DFT results

r2SCAN+U predicts that CrTa2O6 in C2/m has a ⟨q_Bader⟩(Cr) of 1.59 e, a ⟨q_Bader⟩(Ta) of 2.95 e and a ⟨q_Bader⟩(O) of -1.25 e.